{"formula": "Zn2TeSe", "sg": "P-4m2", "xc": "WC", "remark": "doubtful: it includes the strain energy of another functional's geometry", "energy of mixing ΔE_mix (reference states: ZnSe and ZnTe, both in space group F-43m) [meV/atom]": 22.82}